A neutral Sb interstitial (Sb$_{i}$) in orthorhombic Sb3 Sn4 Te1 (Cmmm) (32-atom supercell, referenced to the pure elements) was studied in LDA, where its defect formation energy equals 1.92 eV.